First-principles data

| Formula | System | Method | Remark | NQCC C_Q for ¹⁷O [MHz] |
|---|---|---|---|---|
| InGaZnO<sub>4</sub> in a low-density amorphous state at 4.75 g/cm³ | O atom (bonded to 1 In and 2 Zn; 3.54 Å from the defect) at an O vacancy holding one H (charge -1; as H on metal; the missing O was bonded to 2 In and 1 Zn; nearest metals In at 1.4 Å, In at 2.4 Å, Zn at 2.6 Å, Ga at 3.1 Å and In at 3.7 Å) | LAK on r²SCAN geometries | such values missed their lab check; a learned potential made the glass; metals trap two of the electrons, and in HSE06 such forms are almost never as stable as charge +1 | -4.24 |